ordered GaSe0.75S0.25 in Pmn21, #31, neutral Se antisite on the S site, 32-atom supercell, elemental reference states; PBEsol+D3(BJ) (remark: doubtful: it includes the strain energy of another functional's geometry); ΔEf 0.36 eV